DFT results

Cp2MoH2_ads → CpMoH2_ads + Cp_ads on Mo(321) precovered with 10.8 nm⁻² of H (1.67 nm² cell) was studied in harmonic transition-state theory on optB88-vdW//rev-vdW-DF2 (remark: the same calculation in rev-vdW-DF2 missed its lab check on clean surfaces' barriers; may be too fast, as any rise to the separated fragments isn't counted), where its log10 of the reactive sticking coefficient at 300 °C, neglecting site blocking by the layer equals 0.0.
Within r2SCAN on HSE06 geometries, N on O's site next to N on O's site in InGaZnO4 (P2/m) (Ga and Zn ordered in rows, charge +2, spin 1, on the O site with 2 Ga and 2 Zn at a mean 1.99 Å and the O site with 3 In and 1 Zn at a mean 2.12 Å, about C1 symmetry) (remark: the ground state is unsure) is found to have a spin population summed over all Ga atoms of 0.06 electrons, a spin population summed over all In atoms of 0.04 electrons, a spin population summed over all N atoms of 1.61 electrons, a spin population summed over all O atoms of 0.18 electrons and a spin population summed over all Zn atoms of 0.10 electrons.
Within r²SCAN, the Co-C pair (Co on Cu's site and interstitial C) in Cu (copper) (Fm-3m, no. 225) (108-site supercell) is found to have a distance between the cobalt and carbon atoms in the most energetically favorable arrangement found of 1.77 Å.
A substitutional Si impurity at the Hf site adjacent to a substitutional Zr impurity at the Hf site (Si_Hf–Zr_Hf) in HfO2 (hafnium dioxide) (Pca21, no. 29) (charge +1, spin 1/2, about C1 symmetry, nucleus: Hf with 7 O at 2.01 to 2.48 Å, 2.48 Å from the atom with the most spin) was studied in DD-PBE0 on HSE06 geometries (remark: the electron may be partly the host's own; the isotropic part lacks core polarization), where its A_iso(¹⁷⁷Hf) equals -3.80 MHz and its ¹⁷⁷Hf dipolar HFC A_dip (A∥ = A_iso + 2A_dip) equals 0.14 MHz.
Within RPBE//rev-vdW-DF2, SiH2Cl2(ads) on (Co,Si)-terminated CoSi(100) (Si precoverage = 13.7 atoms/nm²) (1.17 nm² cell) (remark: the same calculation in rev-vdW-DF2 missed its lab check on clean surfaces) is found to have an adsorption energy E_ads (negative = bound) of 0.21 eV.
Within r2SCAN-D4/SMD//B3LYP-D4, NH3-assisted hydrolysis of the Ge–Si bond in the SiGe cluster model GeH3-SiH3 in aqueous solution (3 further explicit waters, etchant at 1 mol/L, direct path with no adduct) (remark: this method missed its lab check) is found to have a free energy of the pre-reaction complex with respect to the isolated reactants at 25 °C of 29.2 kJ mol⁻¹, a free energy at 25 °C of the bond-cleaved intermediate with a new group on the centre, relative to the isolated reactants of 132.0 kJ mol⁻¹, a TS2 free energy referenced to the free reactants (H-transfer step, T = 25 °C) of 128.1 kJ mol⁻¹ and a ΔG of the product complex vs. separated reactants (25 °C) of 27.8 kJ mol⁻¹.
The reaction NH2N(CH3)2(g) → NH2* + N(CH3)2* (dissociative adsorption; NH2 goes to the N rest atom and N(CH3)2 to the Ga adatom) at an adatom and the nearest rest atom (bare Ga and bare N) on clean GaN(000-1)-(2×2) surface with Ga adatoms (1.05 nm² cell) was studied in HSE06-D3(BJ)//r2SCAN+rVV10 (remark: r2SCAN+rVV10 missed its lab check on barriers), where its activation barrier relative to the adsorbed state equals 1.80 eV, its energy of the transition state above the separated reactants equals -0.35 eV and its activation energy of the reverse reaction equals 2.45 eV.
Within B3LYP-D4/C-PCM, the first transition state in the aqueous cleavage of the Si-Si bond of Si(OH)F-Si on an edge of a ten-atom cage cut from silicon and capped with H, as on a (100) face (a cluster model of silicon) by F⁻ with NH4⁺ (3 further explicit waters, etchant at 1 mol/L, its parts already together, associative path; at this point: Si-F forms) is found to have a Si-Si bond distance (bond to the leaving group) of 2.351 Å, an unsigned wavenumber of the imaginary mode of 79 cm^-1, a d(Si–F) of the forming bond of 2.239 Å and an angle of the bond being formed to the leaving-group bond of 86 degrees.
initially clean Ta(110) after adsorption of 3.3 O atoms per nm² (0.92 nm² cell) was studied in r2SCAN+rVV10, where its number of back bonds broken in the simulation cell equals 0.
Within transition-state theory on r2SCAN+rVV10 with PBEsol's prefactor, a single adatom of W at a step of type A (square microfacet) on Rh(111) (remark: this method missed its lab check on barriers; the adatom is metastable, as it's lower once it enters or rearranges the surface; the slab's magnetism may be an artefact) is found to have a rate constant k(25 °C) per path for terrace hops of 140000 s⁻¹, a rate constant k(100 °C) per path for terrace hops of 4e+06 s⁻¹, a rate constant k(250 °C) per path for terrace hops of 1.9e+08 s⁻¹ and a rate constant k(400 °C) per path for terrace hops of 1.6e+09 s⁻¹.
Within HSE06 on r2SCAN geometries, an O atom (bonded to 3 Ga at 1.86 to 1.97 Å) in Ga2O3 (amorphous) (defect-free, quenched sample 6) (remark: such values missed their lab check; a learned potential made the glass) is found to have a ¹⁷O quadrupole coupling C_Q (eQV_zz/h) of 4.46 MHz.
the AlI3* → AlI2* + I* step on Al-terminated Al3Ti(110) at a N(CH3)2 precoverage of 3.6 nm⁻² (1.4 nm² cell) was studied in optB88-vdW//rev-vdW-DF2 (remark: the same calculation in rev-vdW-DF2 missed its lab check on clean surfaces' barriers; the layer rearranges into a higher form than its reference, and a lower one may exist; the barrier may be too high, as the path starts above the reactants' lowest state; the saddle has no imaginary mode on a rigid slab), where its ETS − EIS, with the adsorbed reactant as initial state equals 1.09 eV.
The band of the umbrella of CH3 bonded to Si (3 modes per cell) at the reacting site before the step O-SiMe3* + Al2Me6 → O-Al2Me5* + SiMe4 (earlier: SiMe3(NMe2) binds at O-H and loses NMe2 as HNMe2) on α-cristobalite SiO2(101) with 4.9 single silanols per nm² (1.6 nm² cell) was studied in GGA-PBEsol (remark: such values missed their lab check in r2SCAN+rVV10), where its mean harmonic wavenumber weighted by IR intensity equals 1216 cm^-1.
Within transition-state theory on PBEsol with r2SCAN+rVV10's prefactor, a single adatom of Ta at a step of type A (square microfacet) on Os(0001) (remark: the same calculation in r2SCAN+rVV10 missed its lab check on barriers) is found to have a hop-over (roll-over) step-descent rate per path at 25 °C of 8.7e-10 s⁻¹, a hop-over (roll-over) step-descent rate per path at 100 °C of 1.8e-05 s⁻¹, a hop-over (roll-over) step-descent rate per path at 250 °C of 1.5 s⁻¹ and a hop-over (roll-over) step-descent rate per path at 400 °C of 790 s⁻¹.
A Hf atom (bonded to 4 I, and to 2 O of the surface) of intact adsorbed HfI4 on bare anatase TiO2(101) (coverage 0.86 per nm²) was studied in HSE06 ΔSCF on r2SCAN+rVV10 geometries (remark: not checked against measurements; less sure for a transition metal in a compound), where its ΔBE(Hf 4f7/2) vs. gas-phase HfI4 (reference Hf bonded to 4 I) equals -1.28 eV.
aqueous [WO2(C2H4O2)(OH)(H2O)]⁻ (distorted octahedral, singlet, ligand bound by 2 alcohol O; ligand, in any protonation state: ethylene glycol) was studied in B3LYP-D4/C-PCM with no outer waters, where its shortest bond length from W to the ligand's alcohol O equals 1.969 Å, its longest bond length from W to the ligand's alcohol O equals 2.041 Å, its shortest W–oxo bond length equals 1.751 Å, its longest W=O bond length equals 1.766 Å, its d(W–OH) equals 1.960 Å and its W–Ow bond distance equals 2.585 Å.
An Al vacancy defect adjacent to the H interstitial (Vac_Al–H_i) in theta-aluminium oxide (charge 0, spin 1, on the Al site with 4 O at a mean 1.77 Å, about C1 symmetry, nucleus: Al with 6 O at 1.81 to 1.97 Å, part of the defect, 3.53 Å from the atom with the most spin) was studied in HSE (remark: the isotropic part lacks core polarization), where its isotropic component of the aluminum-27 hyperfine interaction equals -12.6 MHz and its axial part b of the aluminum-27 hyperfine interaction (A∥ = A_iso + 2b) equals 0.39 MHz.
Within rev-vdW-DF2 with HSE06 band edges, a substitutional Mg impurity at the In site (Mg_In) in InAl3P4 (P-43m, no. 215) (an ordered alloy, with the pure elements as reservoirs) (remark: not checked against measurements) is found to have an energy of defect formation with the Fermi level at the gap centre of -0.37 eV and a most stable charge state with the Fermi level at midgap of -1 e.
the reaction HF* → F* + H* on Ru/Si-terminated CsCl-type RuSi(110) precovered with 10.3 F per nm² (0.97 nm² cell) was studied in harmonic transition-state theory on r2SCAN+rVV10//rev-vdW-DF2 (remark: the same calculation in rev-vdW-DF2 missed its lab check on clean surfaces' barriers; the surface itself rearranges; the layer rearranges into a lower form than its reference; the layer has a lower arrangement that the search missed; the barrier may be too high, as the path starts above the reactants' lowest state; counts from the reactant's rearranged layer; the top may be too high, as its layer is in a higher form than the reactant's; the search may have missed a lower arrangement of the layer; may include a further rebuilding of the surface; the layer is metastable; a lower path, on which other bonds change too, may exist), where its log₁₀ of the forward rate constant kf (s⁻¹) at 200 °C equals -9.7, its log₁₀ of the forward rate constant kf (s⁻¹) at 300 °C equals -5.7 and its log₁₀ of the forward rate constant kf (s⁻¹) at 400 °C equals -3.0.
a single adatom of Pd at a step of type A (square microfacet) on Re(0001) was studied in transition-state theory on PBEsol with r2SCAN+rVV10's prefactor (remark: the same calculation in r2SCAN+rVV10 missed its lab check on barriers), where its rate constant k(25 °C) per path for terrace hops equals 2.4e+06 s⁻¹, its rate constant k(100 °C) per path for terrace hops equals 3.8e+07 s⁻¹, its rate constant k(250 °C) per path for terrace hops equals 9.2e+08 s⁻¹ and its rate constant k(400 °C) per path for terrace hops equals 5.4e+09 s⁻¹.
the reaction (CH3)2NNH2* → CH3N(CH2)NH2* + H* on Ir(111) precovered with 2.5 Me-amd per nm² (1.61 nm² cell, Me-amd: N,N'-dimethylacetamidinate) was studied in optB88-vdW//rev-vdW-DF2 (remark: the same calculation in rev-vdW-DF2 missed its lab check on clean surfaces' barriers), where its ETS − EIS, with the adsorbed reactant as initial state equals 0.87 eV.
An O atom (bonded to 3 In; 3.26 Å from the defect) at an O vacancy holding one H (charge +1; as H on metal; the missing O was bonded to 3 In; nearest metals In at 2.1 Å, In at 2.3 Å, In at 2.4 Å, Zn at 3.1 Å and In at 3.8 Å) in indium zinc oxide (amorphous, 5 In per 1 Zn) was studied in LAK on r2SCAN geometries (remark: such values missed their lab check; a learned potential made the glass), where its ¹⁷O quadrupole coupling C_Q (eQV_zz/h) equals -4.65 MHz.
BAs (space group F-43m) doped with O to 1.1×10²¹ cm⁻³ (3.12% substitution of As) (periodic array of neutral dopants, at the undoped r2SCAN lattice, site symmetry mm2, no spin-orbit coupling) was studied in HSE06 on r2SCAN geometries (remark: not checked against measurements; another form is close in energy, and other methods may prefer it; one dopant per cell can't show mixed charge states), where its number of mobile carriers per dopant in the bands of the host equals 0.00.
The etch step *AsH + HF(g) → F (on 1 In) + *AsH-H (HF splitting its H-F bond; once the site has reacted with 1 HF) on adsorbate-free InAs(110) (1.57 nm² cell) was studied in HSE06-D3(BJ)//r2SCAN+rVV10 (remark: not checked against measurements; the product is barely a minimum), where its reaction energy from separated reactants to product equals 0.20 eV.
Within RPBE at r2SCAN's lattice, a substitutional P impurity at the Si site adjacent to a substitutional P impurity at the Si site (P_Si–P_Si) in Si2N2O (disilicon dinitride oxide) (Cmc21, no. 36) (charge 0, C1 symmetry) is found to have a defect bond length d_P-N (shortest) of 1.546 Å.
Within GGA-PBEsol, lutetium-doped tetragonal HfO2 (space group P42/nmc) with Lu on 6.25% of its cation sites and compensating vacancies on 1.56% of its O sites (clamped to the polar phase's (111) plane at +2% biaxial strain, in its own lowest orientation, one quasi-random Hf30Lu2O63 cell) (remark: the same calculation in r2SCAN+rVV10 missed its lab check; the tetragonal cell is distorted, and is tetragonal only on average) is found to have an average clamped static dielectric constant of 28.7, an out-of-plane static permittivity at fixed strain, fourfold axis about 55° from the film normal of 25.2, a lowest principal static dielectric constant at constant strain of 20.5, an intermediate principal static dielectric constant at constant strain of 29.9 and a greatest principal value of the static relative permittivity tensor at zero strain change of 35.7.
A substitutional Be impurity at the Ga site adjacent to a substitutional O impurity at the As site (Be_Ga–O_As) in GaAs (gallium(III) arsenide) (charge 0, C3v symmetry) was studied in PBEsol at r2SCAN's lattice, where its average distance between the defect O and its 3 neighbouring Ga atoms in a supercell of 64 lattice sites sampled at a single k-point equals 2.011 Å and its average distance between the defect Be and its 3 neighbouring As atoms in a supercell of 64 lattice sites sampled at a single k-point equals 2.208 Å.
monoclinic Hf0.5Zr0.5O2, space group P21/c, doped with erbium (6.25% of cation sites) and containing 1.56% compensating oxygen vacancies (clamped to the polar phase's (001) plane at 0% biaxial strain, in its own lowest orientation, one quasi-random Hf15Zr15Er2O63 cell) was studied in r²SCAN (remark: not checked against measurements), where its relative energy with respect to the ferroelectric Pca2_1 film equals -36.6 meV per formula unit.
A Ga atom (bonded to 4 O; 3.43 Å from the defect) at interstitial H (charge -1; as a hydroxyl; nearest metals Ga at 2.3 Å, Zn at 2.6 Å, Ga at 2.6 Å, In at 2.8 Å and Zn at 2.9 Å) in a-In–Ga–Zn–O with cation ratio In:Ga:Zn = 1:4:1 was studied in r²SCAN (remark: not checked against measurements; a learned potential made the glass; metals trap two of the electrons, and in HSE06 such forms are almost never as stable as charge +1; includes a lasting rearrangement of the glass; without the cell's charged background, about 0.2 eV higher per unit of positive charge; with the core hole its sign may differ), where its initial-state Ga 1s core-level shift (CLS) from the mean Ga binding energy in the defect-free film equals -0.06 eV and its initial-state Ga 1s core-level shift (CLS) from the same atom's binding energy in the pristine structure equals 0.04 eV.
Cd-doped InAlP2 (P-4m2, 1.4×10²¹ cm⁻³, 12.5% of In sites substituted) (ordered alloy, periodic array of neutral dopants, at the undoped r2SCAN lattice, no spin-orbit coupling) was studied in TASK on r2SCAN geometries (remark: not checked against measurements), where its energy of the electron valley a fraction 0.21 from Γ toward Z, referenced to the CBM, undoped host equals 0.108 eV, its doping-induced change in the separation from the CB minimum of the conduction valley at 0.21 along Γ→Z equals 0.004 eV, its energy of the conduction valley at R relative to the band edge in the undoped host equals 0.102 eV and its change on doping of the conduction-band valley energy at R relative to EC equals 0.009 eV.
Within RPBE on r2SCAN geometries, a substitutional Ga impurity at the Ta site (Ga_Ta) in TaN (tantalum mononitride) (P-62m, no. 189) (the lowest of the inequivalent sites) (remark: not checked against measurements; may not be converged with the cell's size) is found to have a solution energy of Ga relative to bulk Ga and bulk Ta of 3.06 eV.
Within r2SCAN+rVV10, the band of the symmetric N-C stretch of CH3 bonded to N (3 modes per cell) at the reacting site after the step O-H* + Hf(NMe2)4 → O-Hf(NMe2)3* + HNMe2 on Si0.5Ge0.5(100) with every dimer's Si capped by OH and its Ge by H, the OH groups on alternate sides of the row (1.2 nm² cell) (remark: one random arrangement of the alloy; the product may have lower forms) is found to have a mean harmonic wavenumber weighted by IR intensity of 962 cm^-1 and a harmonic vibrational frequency upon H-to-D isotopic substitution of 835 cm^-1.